First-principles data

We ran r2SCAN ΔSCF on r2SCAN+rVV10 geometries on a surface Al atom (bonded to 3 N, and to C of the adsorbate; 1.7 Å below the adsorbate-free surface's top heavy atom; Al-N 1.90 to 1.91 Å, Al-adsorbate C 2.08 Å) beside intact adsorbed GaMe3 on AlN(0001), with three F for every four top Al atoms (coverage 1.00 per nm²) (remark: its lab check passed, but had no case like this; the slab has an unscreened polarization field; the slab's own field lowers the top's lines by roughly 0.55 eV against the substrate's; its calibration, in a metal, may not carry over; at best metastable, as a reacted form is lower; a bond of the surface opens) and found that its Al 2p3/2 core-level binding energy (CLBE, from the surface's pre-adsorption vacuum level, aligned to one measured peak) is 79.90 eV.